Calculated properties

Within PBEsol on HSE06 geometries, the carbon–carbon complex (CN–CN) in zinc-blende boron nitride (charge +1, spin 1/2, about C2v symmetry, nucleus: B with 3 N at 1.51 to 1.53 Å, 1.93 Å from the atom with the most spin, mean of 2 alike) is found to have an isotropic ¹¹B hyperfine coupling a of 0.17 MHz, an axial ¹¹B hyperfine coupling b (A∥ = a + 2b) of 2.20 MHz, a quadrupole coupling eQVzz/h of ¹¹B of 2.07 MHz and a net spin on the atom (in its Voronoi cell) of 0.021 electrons.